When Rb2PdCd2Cl8 (C2/m, no. 12) is calculated with r2SCAN meta-GGA, the average nearest-neighbor distance around Cd (CN = 2) is 2.475 Å.